DFT results

BaCaMgAu₂ (space group I4̄m2) by DFT-PBEsol → calculated band gap 0.0 eV
LaYAl₂ (space group Amm2), lattice parameters set to LaYGa₂ values by LAK → calculated band gap 0.0 eV
GaAlAsSb (space group Pmm2), -0.8% biaxial strain parallel to (001) by DFT-HSE06 → calculated band gap 0.8 eV
RbKAu₂C₄ (space group I4/mmm) by DFT-HSE06 → calculated band gap 2.8 eV
Al3InS6 (space group R3), on the lattice of Sc3InS6 by DD-PBE0 → calculated band gap 1.8 eV
YScIn₂N₄ (space group I4̄m2) by DFT (LDA) → calculated band gap 1.1 eV
Li₅NCl₂ (space group Immm), lattice parameters set to Li₅NBr₂ values by M08-SO → calculated band gap 4.7 eV
Ru₄Zn₂SnGe (space group P4/mmm), lattice parameters set to Ru₄Zn₂GaGe values by DFT-HSE06 → calculated band gap 0.0 eV
MgLaPd₂Ge₂ (space group P3̄m1) by DFT-PBEsol → calculated band gap 0.0 eV
InGaAl₂P₄ (space group Amm2), (001) biaxial strain, ε∥ = +1%, ε⊥ = 0 by DFT-HSE06 → calculated band gap 2.2 eV
LiScSTe (space group P3m1), on the lattice of LiLuSTe by HISS → calculated band gap 2.5 eV
Pb₂Ti₃O₈ (space group C2/m) by DFT (LDA) → calculated band gap 1.8 eV
In₄SbBi₃ (space group P4̄3m) by HSE12s → calculated band gap 0.0 eV
V₅RhAl₂ (space group P4̄m2) by DFT-HSE06 → calculated band gap 0.0 eV
Rb₂PtP₂ (space group Cmcm) by DFT-r2SCAN → calculated band gap 1.0 eV
RbVCl₃ (space group P6₃/mmc) by DFT-PBEsol (remark: not the ground state; doubtful: the cells may be in different spin or electronic states, so their differences needn't come from the stated change) → calculated band gap 0.0 eV
La₄N₂S₂Se (space group C2/m) by DFT-r2SCAN → calculated band gap 1.7 eV
LiAlS₂ (space group R3̄m), lattice parameters set to LiRhS₂ values by DFT-HSE06 → calculated band gap 3.3 eV
In3BN3P (space group P3m1) by TM → calculated band gap 0.0 eV
BaCu4As2 (space group Cmmm), +1.2% biaxial strain in the (100) plane by HSE12s+SOC → calculated band gap 0.0 eV
SrCd₂F₆ (space group P3̄1m) by WC → calculated band gap 4.0 eV
zinc-blende BeS (space group F-43m), +1% biaxial strain in the (110) plane by DSH → calculated band gap 4.6 eV [observed: unstrained BeS (F-43m): band gap 5.5 eV]
Mg₆La₄AgAu (space group Fmm2) by DFT-HSE06 → calculated band gap 0.0 eV
GaAl₄P₂N₃ (space group C2) by DFT-r2SCAN → calculated band gap 1.8 eV
Ag₂ZnGa₂ (space group P3̄m1) by DFT (LDA) → calculated band gap 0.0 eV
KTlSeS (space group Ima2), +2.25% uniaxial strain along [010], other dimensions held by DFT-HSE06 → calculated band gap 2.1 eV
HfZrAsP (space group R3m) by HISS → calculated band gap 0.0 eV
Pb₆SSe₃Te₂ (space group Pmm2) by LC-ωPBE → calculated band gap 5.0 eV
Hf6Nb2MoIn3 (space group Cmmm) by DFT-HSE06 → calculated band gap 0.0 eV
ZrVB₄ (space group Immm), lattice parameters set to TaVB₄ values by HISS → calculated band gap 0.0 eV
Zn₆SeSTe₄ (space group I222), -1.6% biaxial strain parallel to (010) by RS-DDH → calculated band gap 1.0 eV
Ti₂TaAlC₂ (space group P6₃mc) by WC → calculated band gap 0.0 eV